Computed values

TaNbGaB in Cm was studied in r2SCAN, where its density equals 9.806 g/cm³, its mean distance to the nearest neighbour equals 2.376 Å, its lattice constant a equals 13.88 Å, its lattice constant b equals 3.173 Å, its lattice constant c equals 5.499 Å and its β of the conventional cell equals 97.61 °. Within r2SCAN, PdSiGe in Pmn21 is found to have a density of 6.858 g/cm³, a mean distance to the nearest neighbour of 2.434 Å, a lattice constant a of 2.846 Å, a lattice constant b of 5.844 Å, a lattice constant c of 6.031 Å and a mean distance from the Pd site to its 8 nearest neighbours of 2.592 Å. Within r2SCAN, Y2Ge in R-3m is found to have a density of 4.535 g/cm³, a mean distance to the nearest neighbour of 2.859 Å, a lattice constant a of 4.147 Å, a lattice constant c of 18.47 Å and a mean distance from the Ge site to its 6 nearest neighbours of 2.859 Å. Cu2CdGeTeSe3 in Cm was studied in r2SCAN, where its density equals 5.752 g/cm³, its mean distance to the nearest neighbour equals 2.464 Å, its lattice constant a equals 8.327 Å, its lattice constant b equals 8.298 Å, its lattice constant c equals 6.977 Å and its β of the conventional cell equals 125.9 °. Co3FeCe2P4 in C222 was studied in PBEsol, where its density equals 7.651 g/cm³, its mean distance to the nearest neighbour equals 2.373 Å, its lattice constant a equals 5.398 Å, its lattice constant b equals 9.489 Å, its lattice constant c equals 5.397 Å and its mean distance from Fe to its 4 nearest neighbours equals 2.224 Å. Within r2SCAN, Al3Cu4Rh in P3m1 is found to have a density of 6.878 g/cm³, a mean distance to the nearest neighbour of 2.525 Å, a lattice constant a of 2.733 Å, a lattice constant c of 16.35 Å and a mean distance from the Rh site to its 12 nearest neighbours of 2.651 Å. Within r2SCAN, Au2CuLa in I4/mmm is found to have a density of 11.51 g/cm³, a mean distance to the nearest neighbour of 3.035 Å, a lattice constant a of 4.955 Å, a lattice constant c of 7.010 Å and a mean distance from the Cu site to its 12 nearest neighbours of 3.191 Å. Ga5N2Sb3 in R3m was studied in r2SCAN, where its density equals 5.747 g/cm³, its mean distance to the nearest neighbour equals 2.264 Å, its lattice constant a equals 3.910 Å, its lattice constant c equals 48.57 Å and its mean distance from the Sb site to its 4 nearest neighbours equals 2.567 Å.